## InRhNiHf (F4̄3m, No. 216), lattice fixed to that of HfRuRhIn
rSCAN results
DOS within ~0.2 eV of EF: 0.649 states/eV per atom
⟨vF⟩: 4.403 10⁵ m/s
largest single-site spin moment (m_max): 0.000 μ_B

## SnCuMg₂ (P4/mmm, No. 123)
r²SCAN results
ρ: 4.973 g/cc
average nearest-neighbor distance ⟨dNN⟩: 2.839 Å
a-axis length: 3.227 Å
lattice parameter c: 7.403 Å
average distance from the Cu site to its 8 nearest neighbors: 2.728 Å